First-principles data

At the mBEEF level, orthorhombic AlInPSb (Pmmm, orthorhombic) shows a DOS within ~0.2 eV of EF of 0.477 states/eV per atom.
At the HISS level, tetragonal Ni4AgPtFe2 (P4/mmm, tetragonal) shows a DOS within ~0.2 eV of EF of 0.190 states/eV per atom, a spin polarisation near the Fermi level of -1.73 % and a maximum local spin moment of 3.682 Bohr magnetons.